Simulation summary

hybrid DFT (HSE06) predicts that the Ni_La defect in A-lanthanum(III) oxide (in its lowest form at each charge) (remark: not checked against measurements) has a relaxation volume at charge -2, Fermi level at the top of the valence band of 5.0 Å³ and a trace of the relaxation volume tensor for q = -2, EF at the CBM of 3.3 Å³.
DFT (PBEsol) predicts that the P_i defect in rock-salt magnesia (in the lowest form on its migration path) (remark: not checked against measurements) has a relaxation volume at charge -1, Fermi level at the top of the valence band of 35.4 Å³ and a trace of the relaxation volume tensor for q = -1, EF at the CBM of 25.7 Å³.
hybrid DFT (HSE06) predicts that As on Ga's site in wurtzite GaN (P63mc) (in its lowest form at each charge) (remark: not checked against measurements) has a relaxation volume ΔV_rel of the 0 charge state of 5.8 Å³, a slope of the defect formation energy versus biaxial strain in the (001) plane (tensile positive) for charge state 0 of 10 meV/% and a formation energy change per unit tensile strain under [100] uniaxial stress, defect charge 0 of 3 meV/%.
hybrid DFT (HSE06) gives the N_i defect in monoclinic IGZO (InGaZnO4) (P2/m, #10) (with its cations ordered, in the lowest form on its migration path) (remark: a rival form or path lies close; not checked against measurements) a relaxation volume at charge -1, Fermi level at the top of the valence band of 10.5 Å³ and a trace of the relaxation volume tensor for q = -1, EF at the CBM of 6.8 Å³.
DD-r²SCAN gives the V_C-V_C complex in 3C-silicon carbide (in its lowest form at each charge) (remark: not checked against measurements) a relaxation volume ΔV_rel of the 0 charge state of -1.9 Å³, a minimum dE_f/dε over defect orientations for biaxial tensile strain in the (001) plane, charge state 0 of -38 meV/%, a maximum dE_f/dε over defect orientations for biaxial tensile strain in the (001) plane, charge state 0 of 76 meV/%, a lowest slope of formation energy vs. tensile strain among defect orientations, uniaxial stress along [110], charge 0 of -93 meV/% and a strain derivative of the defect formation energy for uniaxial stress along [110] (tensile strain positive), charge state 0, maximum over defect orientations of 174 meV/%.
hybrid DFT (HSE06) predicts that the Zn_Al-H_i complex in wurtzite aluminum nitride (P63mc, #186) (in its lowest form at each charge) (remark: not checked against measurements) has a relaxation volume at charge +1, Fermi level at the top of the valence band of 8.8 Å³, a trace of the relaxation volume tensor for q = +1, EF at the CBM of 15.8 Å³, a strain derivative of the defect formation energy, dE_f/dε, for biaxial tension in the (001) plane, q = +1, EF at the VBM of -10 meV/%, a minimum ∂E_form/∂ε over orientations, uniaxial tension along [100] with lateral relaxation, charge state +1, Fermi level at Ev of -42 meV/% and a max ∂E_form/∂ε for [100] uniaxial stress, tension positive, maximum taken over orientations, charge state q = +1, εF = VBM of 15 meV/%.
DFT (r2SCAN) predicts that vanadium on the Si site in β-silicon nitride (P63/m, #176) (in its lowest form at each charge) (remark: not checked against measurements) has a relaxation volume at charge +1, Fermi level at the top of the valence band of 4.0 Å³, a trace of the relaxation volume tensor for q = +1, EF at the CBM of 6.4 Å³, a strain derivative of the defect formation energy, dE_f/dε, for biaxial tension in the (001) plane, q = +1, EF at the VBM of -82 meV/%, a minimum ∂E_form/∂ε over orientations, uniaxial tension along [100] with lateral relaxation, charge state +1, Fermi level at Ev of -40 meV/% and a max ∂E_form/∂ε for [100] uniaxial stress, tension positive, maximum taken over orientations, charge state q = +1, εF = VBM of -15 meV/%.
DFT (r2SCAN) gives the Cu_i defect in trigonal Al3Cu2 (P-3m1, #164) (in an open site, not as a dumbbell, lowest such form found) a relaxation volume in a 135-site supercell of 4.9 Å³ and a Bader charge on the interstitial Cu atom of -1.31 e.
DD-r²SCAN predicts that the C_i defect in diamond (carbon) (in its lowest form at each charge) (remark: the spin is unsure) has a relaxation volume ΔV_rel of the 0 charge state of 10.6 Å³, a minimum dE_f/dε over defect orientations for biaxial tensile strain in the (001) plane, charge state 0 of -737 meV/%, a maximum dE_f/dε over defect orientations for biaxial tensile strain in the (001) plane, charge state 0 of -193 meV/%, a lowest slope of formation energy vs. tensile strain among defect orientations, uniaxial stress along [110], charge 0 of -365 meV/% and a strain derivative of the defect formation energy for uniaxial stress along [110] (tensile strain positive), charge state 0, maximum over defect orientations of -96 meV/%.
hybrid DFT (HSE06) gives the Li_i defect in α-aluminium oxide (in the lowest form on its migration path) (remark: a rival form or path lies close; not checked against measurements) a relaxation volume at charge +1, Fermi level at the top of the valence band of 4.0 Å³ and a trace of the relaxation volume tensor for q = +1, EF at the CBM of 12.2 Å³.
DFT (PBEsol) gives the O_i defect in cubic gallium antimonide (in the lowest form on its migration path) (remark: not checked against measurements) a relaxation volume ΔV_rel of the 0 charge state of 14.8 Å³.
hybrid DFT (HSE06) gives the Cu_Zn-V_O complex in wurtzite zinc(II) oxide (P63mc, #186) (in its lowest form at each charge) (remark: not checked against measurements) a relaxation volume at charge +2, Fermi level at the top of the valence band of 13.4 Å³, a trace of the relaxation volume tensor for q = +2, EF at the CBM of 18.6 Å³, a strain derivative of the defect formation energy, dE_f/dε, for biaxial tension in the (001) plane, q = +2, EF at the VBM of -210 meV/%, a minimum ∂E_form/∂ε over orientations, uniaxial tension along [100] with lateral relaxation, charge state +2, Fermi level at Ev of -71 meV/% and a max ∂E_form/∂ε for [100] uniaxial stress, tension positive, maximum taken over orientations, charge state q = +2, εF = VBM of -53 meV/%.
DD-r²SCAN gives the F_O-H_i complex in cubic yttrium(III) oxide (Ia-3, #206) (in its lowest form at each charge) (remark: not checked against measurements) a relaxation volume at charge -1, Fermi level at the top of the valence band of 6.0 Å³ and a trace of the relaxation volume tensor for q = -1, EF at the CBM of 1.3 Å³.
DFT (r2SCAN) gives Al on Si's site in WSi2 (I4/mmm) a relaxation volume in a 225-site supercell of 2.2 Å³, a minimum interatomic distance between the defect atom and Si of 2.57 Å and a Bader charge on the Al point-defect atom of 2.07 e.
DFT (r2SCAN) predicts that the Mn_Hf defect in zircon-type hafnium orthosilicate (in its lowest form at each charge) (remark: not checked against measurements) has a relaxation volume at charge -1, Fermi level at the top of the valence band of -3.3 Å³ and a trace of the relaxation volume tensor for q = -1, EF at the CBM of -7.3 Å³.
DFT (r2SCAN) predicts that H bound to the Zr vacancy in hexagonal zirconium diboride (ZrB2) (P6/mmm, #191) (H next to 1 B) (remark: rough, from a coarse k-mesh) has a relaxation volume ΔV_rel of -3.2 Å³.
DFT (r2SCAN) predicts that the P_Si defect in tetragonal molybdenum disilicide (MoSi2) (I4/mmm, #139) has a relaxation volume in a 225-site supercell of -0.6 Å³, a minimum interatomic distance between the defect atom and Mo of 2.55 Å and a Bader charge on the P point-defect atom of -0.76 e.
DFT (r2SCAN) predicts that the Pt_i defect in trigonal Al3Pt2 (P-3m1, #164) has a relaxation volume in a 180-site supercell of 5.7 Å³, a minimum interatomic distance between the defect atom and Al of 2.66 Å and a Bader charge on the Pt point-defect atom of -1.65 e.
hybrid DFT (HSE06) predicts that the Ni_Hf defect in monoclinic hafnium dioxide (P21/c, #14) (in its lowest form at each charge) (remark: the spin is unsure; not checked against measurements) has a relaxation volume ΔV_rel of the 0 charge state of -1.6 Å³.
DFT (PBEsol) gives the Ga_Ru-V_Ru complex in hexagonal close-packed ruthenium metal (in the lowest form on its migration path) (remark: a rival form or path lies close; this method missed its lab check) a relaxation volume ΔV_rel of -3.1 Å³.
hybrid DFT (HSE06) predicts that the Mg_Ga-N_O complex in β-gallia (in its lowest form at each charge) (remark: not checked against measurements) has a relaxation volume at charge +3, Fermi level at the top of the valence band of 12.2 Å³ and a trace of the relaxation volume tensor for q = +3, EF at the CBM of 34.5 Å³.
RPBE predicts that the Ag_Co defect in fluorite-type cobalt disilicide (remark: not checked against measurements) has a relaxation volume ΔV_rel of 12.5 Å³, a dE_f/dε for biaxial strain in the (001) plane, tension positive of -100 meV/% and a strain coefficient of the formation energy for uniaxial stress along [100], tension positive of -31 meV/%.
DFT (PBEsol) gives the Ru_i defect in bixbyite indium sesquioxide (in the lowest form on its migration path) (remark: not checked against measurements) a relaxation volume at charge +2, Fermi level at the top of the valence band of 9.8 Å³ and a trace of the relaxation volume tensor for q = +2, EF at the CBM of 20.4 Å³.
DFT (r2SCAN) gives He trapped at a vacancy of Al in CuAl2 (I4/mcm) (He next to 9 Al and 4 Cu) (remark: rough, from a coarse k-mesh) a relaxation volume ΔV_rel of 1.1 Å³.
DD-r²SCAN gives the N_Si-V_Si complex in diamond cubic silicon (Fd-3m, #227) (in its lowest form at each charge) a relaxation volume ΔV_rel of the 0 charge state of -33.0 Å³, a minimum dE_f/dε over defect orientations for biaxial tensile strain in the (001) plane, charge state 0 of 209 meV/%, a maximum dE_f/dε over defect orientations for biaxial tensile strain in the (001) plane, charge state 0 of 355 meV/%, a lowest slope of formation energy vs. tensile strain among defect orientations, uniaxial stress along [110], charge 0 of 17 meV/% and a strain derivative of the defect formation energy for uniaxial stress along [110] (tensile strain positive), charge state 0, maximum over defect orientations of 315 meV/%.
DFT (PBEsol) predicts that the Cd_Mo defect in cubic molybdenum (Mo) (Im-3m, #229) (remark: this method missed its lab check) has a relaxation volume ΔV_rel of 2.8 Å³, a dE_f/dε for biaxial strain in the (110) plane, tension positive of -54 meV/% and a strain coefficient of the formation energy for uniaxial stress along [100], tension positive of -24 meV/%.
DD-r²SCAN gives the N_O defect in quartz-type germanium oxide (in its lowest form at each charge) (remark: not checked against measurements) a relaxation volume ΔV_rel of the 0 charge state of 2.1 Å³.
DD-r²SCAN gives the V_O defect in wurtzite beryllia (in its lowest form at each charge) (remark: not checked against measurements) a relaxation volume at charge +1, Fermi level at the top of the valence band of 1.6 Å³, a trace of the relaxation volume tensor for q = +1, EF at the CBM of 9.8 Å³, a strain derivative of the defect formation energy, dE_f/dε, for biaxial tension in the (001) plane, q = +1, EF at the VBM of 12 meV/% and a first derivative of the defect formation energy with respect to tensile strain, [100] uniaxial stress, q = +1, Fermi level pinned at the top of the valence band of 4 meV/%.
hybrid DFT (HSE06) gives the Ge_Si defect in orthorhombic disilicon dinitride oxide (Si2N2O) (Cmc21, #36) (in its lowest form at each charge) (remark: not checked against measurements) a relaxation volume ΔV_rel of the 0 charge state of 4.3 Å³, a slope of the defect formation energy versus biaxial strain in the (001) plane (tensile positive) for charge state 0 of -65 meV/% and a formation energy change per unit tensile strain under [100] uniaxial stress, defect charge 0 of -28 meV/%.
RPBE predicts that the Si_Ir defect in face-centered cubic iridium (remark: the same calculation in PBEsol missed its lab check) has a relaxation volume ΔV_rel of -1.7 Å³, a dE_f/dε for biaxial strain in the (111) plane, tension positive of 54 meV/% and a strain coefficient of the formation energy for uniaxial stress along [100], tension positive of 16 meV/%.
DFT (r2SCAN) gives the Al_Si defect in orthorhombic zirconium disilicide (ZrSi2) (Cmcm, #63) (the 4c Si site whose nearest neighbor is Si at 2.60 Å) a relaxation volume in a 216-site supercell of 2.4 Å³, a minimum interatomic distance between the defect atom and Si of 2.62 Å and a Bader charge on the Al point-defect atom of 0.90 e.
r²SCAN (VASP) gives O_Ge at the ESF on the (111) plane in cubic germanium (Ge) (Fd-3m, #227) (charge 0) a relaxation volume Ω_rel in the bulk-like region distant from the fault of -12.5 Å³.